{"compound": "MgZnO₂ (Pmc2₁) with Ce replacing 3.12% of the Mg atoms, a dopant density of 6.6×10²⁰ cm⁻³", "system": "chemically ordered alloy, periodic neutral impurities, r2SCAN lattice of the undoped host, spin-orbit coupling neglected", "method": "r2SCAN", "remark": "not checked against measurements", "mean energy of the second-lowest majority-spin Ce f level in the conduction band (above the valence band edge) [eV]": 4.66, "bottom of the second-lowest majority-spin Ce f level in the conduction band (above the valence band edge) [eV]": 3.95, "top of the second-lowest majority-spin Ce f level in the conduction band (above the valence band edge) [eV]": 5.26, "filling of the second-lowest majority-spin Ce f level in the conduction band [%]": 0.0, "share on Ce of the second-lowest majority-spin Ce f level in the conduction band [%]": 82}